Computed values

| Formula | Symmetry | Theory | Magnetic moment [Bohr magnetons per atom] | experiment |
|---|---|---|---|---|
| Heusler AlCo2Ti | #225 | PBEsol | 0.24 | saturation moment per atom = 0.185 μB (L2_1 Heusler) |